With HSE06, we obtain for the Cl_S substitution with a neighbouring V_S on the far side of free-standing 1L 2H-MoS2 (remark: not checked against measurements) a pairing energy (neutral defects, isolated defects minus complex) of 0.66 eV.